First-principles data

near-interface Ga dangling bond with three N back-bonds at SiO2 on both polar faces of GaN, 0.7 Å into the GaN from interface 1, the Ga face, (0001), of GaN against SiO2, total charge 0, reaction: among the atoms of Ga-H + HF, a step that breaks Ga-O and F-H and forms Ga-F and H-H / HSE06 (remark: one path at one site in one model; the H2 is bound to the site; an end point may not be fully relaxed; the path dips below its end; not checked against measurements) / product-state energy referenced to the isolated neutral passivated defect and gaseous HF -0.60 eV